Calculated properties

Formula & Symmetry & Case & Functional & Remark & Result \\
\hline
Ba3MgIrO6 & R-3c & - & DFT (r2SCAN) & - & field gradient Vzz (Ir) -25.6 ×10²¹ V/m²; field gradient's asymmetry (Ir) 0.33; quadrupole coupling size (Ir) 505 MHz; highest NQR line (Ir) 257 MHz \\
langasite-type La3Ga5SnO14 & - & N replacing O, site 6g at 0.08 0.23 0.76, in the growth that favours it most & r2SCAN with HSE06 band edges & By its imaginary polar vibration the perfect crystal would distort at 0 K, and these numbers are for the undistorted form & formation energy with Fermi level at valence band top (charge +2) -0.44 eV \\